Simulation summary

At the MACE-MPA-0 (machine-learned potential) level, Zr₃PtPdNiCd₃ in P6̄2m, #189 (remark: without LO-TO splitting) shows a top zone-centre optical mode of 204 cm-1.
According to MACE-MPA-0 (machine-learned potential), Be6CdHgTe8 in F-43m (remark: without LO-TO splitting) has a top zone-centre optical mode of 485 cm-1.
At the HSE06+D3(BJ) level, C₂₂H₁₄N₂ in P2₁/c, #14 (at a pressure of 6 GPa) (remark: without LO-TO splitting) shows a top zone-centre optical mode of 3592 cm-1.
According to MACE-MPA-0 (machine-learned potential), BaCaTa₂O₆ (barium calcium tantalum oxide) in P4/mmm, #123 (remark: without LO-TO splitting) has a top zone-centre optical mode of 636 cm-1.
At the SevenNet-0 (machine-learned potential) level, Sr₅Bi₂OS in P4/mmm, #123 (remark: without LO-TO splitting) shows a top zone-centre optical mode of 298 cm-1.
At the MACE-MPA-0 (machine-learned potential) level, Hg2Mg2STe3 in Pmmm (remark: without LO-TO splitting) shows a top zone-centre optical mode of 174 cm-1.
According to PET-OMat-S (machine-learned potential), Ga₄B₃N₆P in R3m, #160 (remark: without LO-TO splitting) has a top zone-centre optical mode of 1121 cm-1.
According to SevenNet-0 (machine-learned potential), TiTaNiSi₅ (titanium tantalum nickel silicide) in P4/mmm, #123 (remark: without LO-TO splitting) has a top zone-centre optical mode of 315 cm-1.
According to PET-MAD-S 1.6 (machine-learned potential), AgIn₃Sb₂Te₂ in P4̄m2, #115 (remark: without LO-TO splitting) has a top zone-centre optical mode of 179 cm-1.
According to DFT (PBEsol), SrCu₂NiF₈ (strontium copper nickel fluoride) in P2/m, #10 (remark: not the ground state; without LO-TO splitting) has a top zone-centre optical mode of 478 cm-1.
At the DFT (PBEsol) level, Zr₃NbCN₃ in P4/mmm, #123 (remark: without LO-TO splitting) shows a top zone-centre optical mode of 586 cm-1.
At the SevenNet-l3i5 (machine-learned potential) level, intermetallic CrRh₆Ag in P4/mmm, #123 (remark: without LO-TO splitting) shows a top zone-centre optical mode of 224 cm-1.